DFT results

compound & theory & shortest bond from adsorbate O to surface Rh [Å] \\
\hline
atomic O adsorbed on Rh(100) & rev-vdW-DF2 & 2.13 \\